Simulation summary

According to detailed balance with unit sticking on optB88-vdW//rev-vdW-DF2, the TiI₄/TiSi₂(021) adsorption system (C49 phase, Si outermost layer, axes ordered a < c < b) (remark: the same calculation in rev-vdW-DF2 missed its lab check on binding energies; the surface itself rearranges) has a desorption rate constant at 200 °C, log10(k/s⁻¹) of -1.8, a desorption rate constant at 300 °C, log10(k/s⁻¹) of 1.6 and a desorption rate constant at 400 °C, log10(k/s⁻¹) of 3.9. At the transition-state theory on optB88-vdW//r²SCAN+rVV10 level, acetone adsorbed on clean (110) facet of Mo (1.12 nm² cell) (remark: not checked against measurements; the adsorbed molecule has a nearly broken bond) shows an Arrhenius E_des for intact molecular desorption at 250 °C of 1.89 eV, a log10[k_des,mol (s⁻¹)] at 150 °C of -3.9, a log10[k_des,mol (s⁻¹)] at 250 °C of 0.4, a log10[k_des,mol (s⁻¹)] at 350 °C of 3.3 and a log10[k_des,mol (s⁻¹)] at 450 °C of 5.4. According to binary-encounter-Bethe (BEB) theory on Hartree-Fock orbitals with an ωB97M-V threshold, gaseous Zr(OMe) (name: methoxozirconium) (remark: not checked against measurements; Hartree-Fock's electronic state may differ from DFT's) has a maximum total electron-impact ionization cross section of 10.3 Å² and a peak position of the electron-impact ionization cross section of 60 eV. At the harmonic transition-state theory on r²SCAN+rVV10//rev-vdW-DF2 level, the reaction SiIOC(CH3)(CHC(CH3)(O))* → SiOC(CH3)(CHC(CH3)(O))* + I* on Ni/Si-terminated NiSi(111) (remark: the same calculation in rev-vdW-DF2 missed its lab check on barriers) shows a lg(k_fwd/s⁻¹) at 200 °C of 7.8, a lg(k_fwd/s⁻¹) at 300 °C of 8.6 and a lg(k_fwd/s⁻¹) at 400 °C of 9.3. At the r²SCAN+rVV10 level, initially bare monoclinic HfO2(-111), after adsorbing 0.8 HCl per nm² (1.31 nm² cell) (remark: from a provisional projection) shows a mean Cl-Hf ICOHP for added Cl bonded to 1 Hf of -3.86 eV and an ICOBI bond index of the Cl–Hf bonds, averaged over added Cl with Hf coordination number 1 of 0.59. According to r²SCAN+rVV10, a metal-ferroelectric-metal stack of (001)-oriented P4mm BaTiO₃ and Au(001) electrodes at zero bias (17 cation planes thick, ending in BaO, fcc Au strained to fit the film, abrupt single-domain model, planes counted from the interface that the polarization points away from) (remark: not checked against measurements) has an average atoms-in-molecules (AIM) charge per cation in cation layer 13 of 1.56 e, an average atoms-in-molecules (AIM) charge per cation in cation layer 14 of 2.30 e, an average atoms-in-molecules (AIM) charge per cation in cation layer 15 of 1.56 e, an average atoms-in-molecules (AIM) charge per cation in cation layer 16 of 2.29 e and an average atoms-in-molecules (AIM) charge per cation in cation layer 17 of 1.55 e. According to r²SCAN+rVV10, the reaction HfCpCl3 → Hf(C5H5)Cl2* + Cl* (HfCpCl3 = trichloro(cyclopentadienyl)hafnium) at a full inhibitor layer of butanethiol (bound by BuSH → C4H9S* + ½ H2; 6.1 per nm²), less one molecule per cell, on clean (111) facet of Cu (1.48 nm² cell) has a Bader charge of the reacting Cu atom at the transition state of 0.16 e, a Bader charge of the reacting Hf atom at the transition state of 1.89 e and a Bader charge of the reacting Cl atom at the transition state of -0.64 e. At the r²SCAN level, Ni(ads) on the CsCl-type NiAl(110) surface (Al/Ni termination) (ideal cut) (remark: not checked against measurements; uses lower magnetic states in which it wasn't relaxed) shows a Vineyard attempt frequency across [001] of 8.3 THz and a size of the imaginary frequency along the reaction coordinate at the transition state, jump across [001] of 2.6 THz. At the r²SCAN + harmonic transition-state theory level, near-interface regular oxygen atom, a-SiO₂ on a-InGaZnO₄, model no. 2 (0.5 Å into the amorphous InGaZnO4 from interface 1, total charge +1, reaction: O-H → H on another O, sought towards the channel's middle) (remark: one path at one site in one model; may include a change elsewhere in the stack; only H's modes are counted; no tunnelling; not checked against measurements) shows a forward kinetic isotope effect, kH/kD, at 125 °C of 3.4, a forward kinetic isotope effect, kH/kD, at 400 °C of 2.2, a KIE (kH/kD) of the reverse reaction at 125 °C of 3.8 and a KIE (kH/kD) of the reverse reaction at 400 °C of 2.4. According to r²SCAN+rVV10, a wurtzite-phase AlN (0001) layer between two grounded Ru (0001) contacts (6 cation planes thick, hcp Ru strained to fit the film, abrupt single-domain model, at the interface that the polarization points away from) (remark: not checked against measurements) has a height of the first electrode layer above the film's outermost cations of 2.64 Å, a vertical buckling in the electrode's terminating layer at the interface of 0.05 Å, a Bader charge per unit area of the electrode half nearer the interface of 2.91 e/nm², a mean QTAIM charge of the outermost N atoms in the film of -2.08 e and a maximum vertical offset Δz of the film's N from its outermost cations (positive toward the electrode) of 0.58 Å. According to transition-state theory on r²SCAN+rVV10, tris(acetylacetonato)ruthenium adsorbed on a full inhibitor layer of (dimethylamino)trimethylsilane (bound by SiMe3(NMe2) + H* → SiC3H9* + C2H7N; 2.8 per nm²), less one molecule per cell, on amorphous SiO₂ with 4.1 OH per 100 Å² of surface (1.45 nm² cell) (remark: not checked against measurements; crowded by its periodic images; one patch of a glass that a learned potential made; the slab has a lower form; with estimated vibrations) has an Arrhenius E_des for intact molecular desorption at 250 °C of 0.73 eV, a log10 of the attempt frequency for molecular desorption in s⁻¹ at 250 °C of 19.3, a log10[k_des,mol (s⁻¹)] at 150 °C of 10.6 and a log10[k_des,mol (s⁻¹)] at 250 °C of 12.3. According to ωB97M-V/SMD//B3LYP-D4, Si nitride Si-N scission by H₃PO₄ (Si(NH₂)₃-NHSiH₃ cluster, aqueous phase) (3 further explicit waters, etchant at 1 mol/L, associative path) (remark: this method missed its lab check) has a ΔG(separated reactants → reactant complex) at 25 °C of -8.9 kJ mol⁻¹, a first transition-state free energy referenced to the reactants at infinite separation (silicon–oxygen bond formation, 25 °C) of 7.8 kJ mol⁻¹, a G_rel of the 1st intermediate (adduct, T = 25 °C, referenced to separated reactants) of -37.1 kJ mol⁻¹, a TS2 free energy vs. free reactants (2 H transfers, 25 °C) of -17.3 kJ mol⁻¹, a free energy of intermediate 2 (an adduct) with respect to the isolated reactants at 25 °C of -66.6 kJ mol⁻¹ and a Gibbs energy ΔG of transition state 3 (involving 2 hydrogen transfers) at 25 °C referenced to the reactants at infinite separation of -9.6 kJ mol⁻¹. At the transition-state theory on ωB97M-V//PBE0-D3(BJ) level, the gas-phase reaction Cu(acac)2 + HF → CuF(acac) + Hacac (acac: acetylacetonato) (remark: not checked against measurements; the saddle lies below the separated products; the barrier from the reactants' complex may be much higher) shows a log10 of the rate per molecule in s⁻¹ at a co-reactant partial pressure of 100 Pa and 200 °C of 1.5, a log10 of the rate per molecule in s⁻¹ at a co-reactant partial pressure of 100 Pa and 300 °C of 1.8 and a log10 of the rate per molecule in s⁻¹ at a co-reactant partial pressure of 100 Pa and 400 °C of 2.0. At the LC-ωPBE-D3(BJ)/SMD//B3LYP-D4 with no outer waters level, the aqueous conversion of [Co(C2O4)(H2O)4]⁺ (octahedral, singlet, ligand bound by 2 carboxyl O) to [Co(C2HO4)(OH)(H2O)3]⁺ (octahedral, quintet, ligand bound by 2 carboxyl O, protonated at carboxyl O) (balanced by liquid water; ligand, in any protonation state: oxalate) (remark: not checked against measurements) shows a standard Gibbs free energy change at 25 °C of 47.8 kJ mol⁻¹. According to r²SCAN with half a core hole, an O atom (neighbours In at 2.06 Å (which has 5 O), In at 2.07 Å (6 O), In at 2.13 Å (6 O)) in amorphous indium gallium zinc oxide with an atomic ratio of In:Ga:Zn = 4:1:1 (defect-free, quenched sample 1, 1 eV broadening, energy scale calibrated to ZnO's measured peak) (remark: such values missed their lab check; a learned potential made the glass) has a photon energy at which the O K-edge absorption cross section first reaches 0.25 Mb of 531.16 eV, a spectral centroid Ec of the oxygen K-edge absorption in the range 528 to 548 eV of 538.38 eV, an oxygen K-edge absorption peak energy (1st of 3 peaks) of 533.5 eV, an O K-edge photoabsorption peak location (no. 2 of 3) of 537.8 eV and an energy of the 3rd of 3 peaks in the O K-edge XAS spectrum of 540.4 eV. According to optB88-vdW//rev-vdW-DF2, the reaction Co(tmeda)Cl* → CoCl* + tmeda* on Al/Co-terminated CoAl(110) (tmeda: tetramethylethylenediamine) (remark: this method puts whole depositions too far uphill; the program warned about an electronic state) has an energy of reaction with all species adsorbed separately of 0.15 eV. According to rev-vdW-DF2, the band of the symmetric N-C stretch of CH3 bonded to N (mixed with the rock of CH3 bonded to N; 3 modes per cell) at the reacting site after the step O-H* + Hf(NMe2)4 → O-Hf(NMe2)3* + HNMe2 on Ge(100)-(2×1), with one OH and one H on each dimer, and every OH on the same side of the row (1.3 nm² cell) (remark: the product may have lower forms) has an intensity-weighted band centre (harmonic) of 936 cm⁻¹. At the GGA-PBEsol level, 5-atom Ta nanocluster on adsorbate-free beta-Mo₂N(001) (unreacted with the surface) (remark: the same calculation in r2SCAN+rVV10 missed its lab check; rests on an intact structure that is metastable against reacting with the surface) shows an energy of the heaped or upright form less the flat-lying form of -0.08 eV. According to B3LYP-D4/C-PCM, the aqueous cleavage of the Si-O bond of Si(OH)3-OH by HO2⁻ (keeping its O-O bond) (3 further explicit waters, etchant at 1 mol/L, associative path) (remark: this method missed its lab check) has a Gibbs free energy at 25 °C of the upper point relative to the lower point (points taken from the ωB97M-V barrier) of 72.6 kJ mol⁻¹. According to TASK, a near-interface N DB (backed by 2 Si) in the SiO₂/Si₃N₄ stack (6.0 Å into the amorphous Si3N4 from interface 2) (remark: one site in one model; the glass itself may hold the carrier; the same calculation in HSE06 missed its lab check) has a thermodynamic transition level ε(0/-1) relative to the valence band maximum of amorphous Si₃N₄ of 0.79 eV. At the PBEsol on rescaled r²SCAN geometries level, WC (P-6m2) (remark: not checked against measurements) shows a bulk ballistic conductance per unit area along [1-100] at 300 K of 0.303 ×10¹⁵ S/m². At the RPBE//rev-vdW-DF2 level, cyclo[CH(SiH3)CHCHCHCH] adsorbed on Si-terminated TiSi(210) (axes b < c < a) (remark: the same calculation in rev-vdW-DF2 missed its lab check) shows an Ead (negative = bound) of -0.34 eV and an E_f [SiH₄(g)/CH₄(g)/H₂(g) reference] of 6.33 eV. At the ωB97M-V/SMD//B3LYP-D4 with 12 explicit outer waters level, the aqueous species MoF₄(OH)₂²⁻ (octahedral, triplet) shows a net intrinsic atomic orbital charge of the outer-sphere water molecules of -0.38 e. According to r²SCAN+rVV10, a free-standing (010) film of 2 cation layers cut from polar orthorhombic (Pca21) ZrO2 (polar axis c, with 2 × (O replaced by 2 F) on each face per 27 Å² cell) (remark: not checked against measurements; the film left that phase as it relaxed, and what it became depends on the search) has an excess normal force per unit width per face along the 5.08 Å cell edge (positive in tension) of -0.05 N/m, a surface excess stress per side of the slab, at right angles to the 5.08 Å cell axis (negative if compressive) of -1.23 N/m and an absolute in-plane excess shear stress per surface parallel to the 5.08 Å cell edge of 0.00 N/m. At the RPBE ΔSCF on r²SCAN+rVV10 geometries level, a surface W atom (bonded to 10 W, and to C of the adsorbate; level with the adsorbate-free surface's top heavy atom) beside intact adsorbed CO2 on uncovered (110) face of tungsten (coverage 0.88 per nm²) (remark: its lab check passed, but had no case like this; at best metastable, as a reacted form is lower) shows a W 4f7/2 binding energy (referenced to the Fermi level, calibrated to one measured line) of 31.05 eV and a W 4f7/2 CLS relative to the substrate component of -0.34 eV. According to HSE06 ΔSCF on r²SCAN+rVV10 geometries, a surface N atom (bonded to H and Si, and to W of the adsorbate; accepting an H bond from N, donating an H bond to N; level with the adsorbate-free surface's top heavy atom) beside the adsorbed product of the step N-H* + W(NtBu)2(NMe2)2 → N-W(NtBu)2(NMe2)* + HNMe2 on (0001) surface of β-Si₃N₄ with NH₂ and NH coverages of 6.0 and 6.0 nm⁻² (coverage 0.67 per nm²) (remark: its lab check passed, but had no case like this; the product may have lower forms) has a N 1s BE (vs. E_vac of the adsorbate-free surface, one-point calibration to experiment) of 400.95 eV and a N 1s CLS relative to the substrate component of 0.51 eV. According to r²SCAN, an O atom (of a hydroxyl; neighbours Zn at 2.08 Å (which has 4 O), Zn at 2.08 Å (4 O), Zn at 2.23 Å (4 O); H at 0.971 Å; 0.97 Å from the defect) at interstitial H (charge +1; as a hydroxyl; nearest metals Zn at 2.5 Å, Zn at 2.6 Å, Zn at 2.6 Å, Zn at 2.7 Å and Zn at 2.7 Å) in a-In-Zn-O (cation ratio In:Zn = 1:1) (remark: not checked against measurements; a learned potential made the glass; the structure isn't a minimum in HSE06; includes a lasting rearrangement of the glass; without the cell's charged background, about 0.2 eV higher per unit of positive charge; with the core hole its sign may differ) has an O 1s XPS binding energy shift (initial-state approximation) referenced to the mean of all O sites in the defect-free film of 1.28 eV and an initial-state ΔBE(O 1s) vs. the same atom without the defect of 1.63 eV. At the HSE06 on r²SCAN geometries level, an In atom (bonded to 5 O; 2.53 Å from the defect) at an O vacancy holding one H (charge -1; as H on metal; the missing O was bonded to 2 In and 1 Ga; nearest metals In at 1.6 Å, In at 2.0 Å, In at 2.9 Å, In at 3.5 Å and Ga at 3.5 Å) in amorphous InGaZnO4 of low density (5.24 g/cm³) (remark: such values missed their lab check, which had only other elements; a learned potential made the glass; metals trap two of the electrons, and in HSE06 such forms are almost never as stable as charge +1) shows a ¹¹⁵In C_Q of -160 MHz. At the HISS level, an N vacancy near the interface of Al₀.₂₅Ga₀.₇₅N strained in-plane to the GaN(0001) lattice (1.0 Å into the Al0.25Ga0.75N from interface 1, the Ga face, (0001), of GaN against Al0.25Ga0.75N, at a site bonded to 4 Ga) (remark: one site in one model; the same calculation in HSE06 missed its lab check) shows a defect transition level (+3/+1) above EV of GaN of 0.91 eV, a defect transition level (+1/0) above EV of GaN of 3.65 eV and a defect transition level (0/-1) above EV of GaN of 3.70 eV. According to unimolecular rate theory on ωB97M-V//PBE0-D3(BJ), gaseous Al(CH3)2Br (10 Pa in 100 Pa of N2) (remark: this method missed its lab check on main-group rates) has a log10 of an upper bound on the summed rates of all one-step unimolecular decomposition channels in s⁻¹ at 100 °C of -31.5, a log10 of an upper bound on the summed rates of all one-step unimolecular decomposition channels in s⁻¹ at 200 °C of -21.1, a log10 of an upper bound on the summed rates of all one-step unimolecular decomposition channels in s⁻¹ at 300 °C of -14.2, a log10 of an upper bound on the summed rates of all one-step unimolecular decomposition channels in s⁻¹ at 400 °C of -9.5 and a lower bound on decomposition temperature T_dec, defined by a total one-step unimolecular rate of 0.01 s⁻¹ of 655 °C. According to LAK on r²SCAN geometries, an O atom (neighbours Zn at 1.94 Å (which has 4 O), In at 2.03 Å (5 O), Zn at 2.06 Å (4 O), Zn at 2.09 Å (6 O); 2.53 Å from the defect) at interstitial H (charge -1; as H on metal; nearest metals Zn at 1.7 Å, Zn at 1.7 Å, Zn at 2.9 Å, In at 2.9 Å and Zn at 3.1 Å) in a-In-Zn-O (cation ratio In:Zn = 1:3) (remark: such values missed their lab check; a learned potential made the glass; usually not the lowest form at this charge) has a ¹⁷O C_Q of -2.91 MHz and a quadrupole asymmetry parameter η of 0.74. At the ωB97X-D3(BJ) level, gaseous LaCp3⁺ (doublet, cation of: tris(cyclopentadienyl)lanthanum) shows a shortest center-to-ligand La-C distance of 2.733 Å, a longest La–C distance from the central atom to a ligand of 2.931 Å, a smallest Cp-La-Cp angle of 115 degrees and a largest Cp-La-Cp angle of 129 degrees.